CaCoTeO5 in C2/c was studied in r²SCAN+U, where its calculated band gap equals 1.90 eV.